CdHgTe2 (R3m) by PBEsol -> ρ 6.899 g/cm^3, mean nearest-neighbour (NN) spacing 2.808 Å, a-axis lattice constant 4.593 Å, length of lattice vector c 22.46 Å, mean Te-site bond distance (CN = 4) 2.811 Å